Task: estimate the r2SCAN meta-GGA result for Rb substituting for K in KGaH (space group C2/m) (1 in 24).
Answer: substitution energy E_sub 0.1 eV